First-principles data

compound	case	method	remark	result
polar o-Hf0.5Zr0.5O2 with 3.12% of the cations replaced by Ca and 1.56% of the O sites left vacant as compensation	biaxially strained (0%) (001) film, one Zr16Hf15CaO63 special quasi-random supercell, monodomain state, direction 1 the long axis and direction 3 the polar axis, with P measured from fluorite	DFT-PBEsol	not checked against measurements	piezoelectric constant d33,f of a clamped film (along its normal) -3.48 pm/V
Ge-substituted Pca2₁ ZrO2, 6.25% of cation sites	biaxially strained (-2%) (111) film, one Zr30Ge2O64 special quasi-random supercell, monodomain state, direction 1 the long axis and direction 3 the polar axis, with P measured from fluorite	DFT (LDA)	not checked against measurements	piezoelectric constant d33,f of a clamped film (along its normal) -7.94 pm/V
polar orthorhombic (Pca21) HfO2 with In on 6.25% of the cation sites and compensating vacancies on 1.56% of the O sites	(111) film at +2% biaxial strain, one quasi-random Hf30In2O63 cell, single domain, axis 1 the long one and 3 along the polarization as counted from fluorite	DFT-PBEsol	not checked against measurements	piezoelectric constant d33,f of a clamped film (along its normal) -0.58 pm/V
polar orthorhombic (Pca21) Hf0.5Zr0.5O2	biaxially strained (-3%) (111) film, one Hf16Zr16O64 special quasi-random supercell, monodomain state, direction 1 the long axis and direction 3 the polar axis, with P measured from fluorite	DFT (LDA)	not checked against measurements	piezoelectric constant d33,f of a clamped film (along its normal) -3.50 pm/V
wurtzite-phase GaN	(0001) film, 0% biaxial strain, single-domain	DFT (r2SCAN)	not checked against measurements	piezoelectric constant d33,f of a clamped film (along its normal) 1.82 pm/V
Sc-substituted wurtzite AlN (33.3% cation-site substitution)	(0001) thin film under -1% biaxial strain, one quasirandom Al32Sc16N48 supercell, monodomain state	DFT-PBEsol	not checked against measurements	piezoelectric constant d33,f of a clamped film (along its normal) 10.71 pm/V
Y-substituted wurtzite GaN (16.7% cation-site substitution)	(0001) thin film under 0% biaxial strain, one quasirandom Ga40Y8N48 supercell, monodomain state	DFT (r2SCAN)	the same calculation in r2SCAN+rVV10 missed its lab check	piezoelectric constant d33,f of a clamped film (along its normal) 4.60 pm/V
Mg-substituted wurtzite ZnO (33.3% cation-site substitution)	(0001) thin film under 0% biaxial strain, one quasirandom Zn32Mg16O48 supercell, monodomain state	DFT (r2SCAN)	the same calculation in r2SCAN+rVV10 missed its lab check	piezoelectric constant d33,f of a clamped film (along its normal) 7.05 pm/V
wurtzite GaN co-doped with Zn (16.7% of cation sites) and Ti (16.7% of cation sites)	(0001) thin film under +2% biaxial strain, one quasirandom Ga32Zn8Ti8N48 supercell, monodomain state	r2SCAN+rVV10	this method missed its lab check	piezoelectric constant d33,f of a clamped film (along its normal) 5.08 pm/V
polar o-HfO2 with 3.12% of the cations replaced by Ba and 1.56% of the O sites left vacant as compensation	biaxially strained (+3%) (001) film, one Hf31BaO63 special quasi-random supercell, monodomain state, direction 1 the long axis and direction 3 the polar axis, with P measured from fluorite	DFT-PBEsol	not checked against measurements	piezoelectric constant d33,f of a clamped film (along its normal) -14.29 pm/V
polar o-ZrO2 with 6.25% of the cations replaced by Sr and 3.12% of the O sites left vacant as compensation	biaxially strained (0%) (111) film, one Zr30Sr2O62 special quasi-random supercell, monodomain state, direction 1 the long axis and direction 3 the polar axis, with P measured from fluorite	DFT-PBEsol	not checked against measurements	piezoelectric constant d33,f of a clamped film (along its normal) -3.59 pm/V
polar orthorhombic (Pca21) HfO2 with Ga on 12.5% of the cation sites and Ta on 12.5% of the cation sites	stress-free, one quasi-random Hf24Ga4Ta4O64 cell, single domain, axis 1 the long one and 3 along the polarization as counted from fluorite	r2SCAN+rVV10	not checked against measurements; functionals disagree widely	piezoelectric constant d33,f of a clamped film (along c) -4.73 pm/V
wurtzite AlN:Hf with 6.25% cation-site substitution and 2.08% of cation sites vacant for charge compensation	(0001) thin film under +3% biaxial strain, one quasirandom Al44Hf3N48 supercell, monodomain state	DFT-PBEsol	the same calculation in r2SCAN+rVV10 missed its lab check	piezoelectric constant d33,f of a clamped film (along its normal) 13.67 pm/V
La-substituted wurtzite AlN (16.7% cation-site substitution)	(0001) thin film under -3% biaxial strain, one quasirandom Al40La8N48 supercell, monodomain state	r2SCAN+rVV10	this method missed its lab check	piezoelectric constant d33,f of a clamped film (along its normal) 2.15 pm/V
wurtzite Al0.67Sc0.33N with B on 16.7% of the cation sites	(0001) film at -2% biaxial strain, one quasi-random Al24Sc16B8N48 cell, single domain	r2SCAN+rVV10	this method missed its lab check	piezoelectric constant d33,f of a clamped film (along its normal) 7.13 pm/V
Sc-substituted wurtzite AlN (25% cation-site substitution)	(0001) thin film under +2% biaxial strain, one quasirandom Al36Sc12N48 supercell, monodomain state	DFT (r2SCAN)	not checked against measurements	piezoelectric constant d33,f of a clamped film (along its normal) 13.79 pm/V